{"compound": "cubic Ni₃Si", "space_group": "Pm3̄m", "system": "vacancy-mediated migration of W, substitutional on the Ni site, paired with V_Ni", "method": "r2SCAN", "net atomic charge of W from Bader analysis, lowest-energy state [e]": 0.61, "m_W, lowest-energy state [μ_B]": 0, "defect-induced volume change upon relaxation, lowest-energy state [Å^3]": 3.7, "shortest W-Ni distance in the lowest-energy state [angstrom]": 2.44, "shortest W-Si distance in the lowest-energy state [angstrom]": 2.50}